Calculated properties

Task: estimate the r²SCAN+rVV10 result for the reaction NH3(g) → NH2* + H* (dissociative adsorption) at the two atoms of one dimer (bare Si and bare Si) on Cl-terminated Si(001)-2×1 (except at the reaction site) (lateral cell size 2.36 nm²).
Answer: change in outward electric dipole moment per cell on forming the activated complex from the unreacted surface 0.28 e Å, TS partial charge on the reacting N atom (Hirshfeld partitioning) -0.20 e, TS partial charge on the reacting H atom (Hirshfeld partitioning) 0.03 e and change in the cell's outward dipole (with the products adsorbed, from the surface before the step) 0.19 e Å

Q: What does r²SCAN+rVV10 give for the etch step (*O)3Si(CH3) + HCl(g) → (*O)2SiCl(CH3) + *OH (HCl breaking the Si-O back bond) on amorphous SiO2 with 4.1 × 10¹⁴ Si-CH3 groups/cm² (four-coordinate Si site, Si-O = 1.61/1.64/1.66 Å and Si-C = 1.84 Å in the initial state, 1.66 Å bond dissociates, 1.45 nm² periodic cell) (remark: may include the release of crowding strain; one patch of a glass that a learned potential made; one site of one small amorphous model)?
A: The μ⊥(products adsorbed) − μ⊥(initial surface) per cell, positive toward the vacuum is -0.12 e Å.